DFT results

When a sulfur dopant on a selenium site (site 1 of 4) in BiSbSe₂Te (Cm) (1 out of 12) is calculated with DFT-LDA, the ΔE_sub is -0.04 eV. When a tellurium dopant on a phosphorus site (next to 1 Mo, 4 Ta and 1 W) in MoWTa₂P₄ (Amm2) (1 out of 12) is calculated with DFT (PBE) (remark: doubtful: it includes the strain energy of another functional's geometry), the ΔE_sub is 3.45 eV. We ran DFT (PBEsol) on Hf substituting for Bi in demicheleite-(Br) (BiSBr) (Pnma) (1 in 8) (remark: doubtful: it includes the strain energy of another functional's geometry) and found that its ΔE_sub is -1.89 eV. We ran DFT (PBEsol) on a lead dopant on a sodium site in B1 sodium bromide (1 out of 16) and found that its ΔE_sub is 3.79 eV. When a substitutional ruthenium impurity in fcc iridium (1 out of 27) is calculated with DFT (PBE), the ΔE_sub is -0.28 eV. We ran SevenNet-l3i5+D3(BJ) (machine-learned potential) on a bromine dopant on a selenium site (next to 3 Mo) in WMo₃S₄Se₄ (R3m) (1 out of 8) and found that its ΔE_sub is 0.23 eV. When Ga substituting for Cd in CdPtF6 (R-3) (1 in 4) is calculated with DFT (PBE), the ΔE_sub is -0.44 eV. We ran DFT (PBEsol) on a zinc dopant on an aluminum site in AlTaTiC (P-3m1) (1 out of 8) (remark: doubtful: it includes the strain energy of another functional's geometry) and found that its ΔE_sub is 0.58 eV.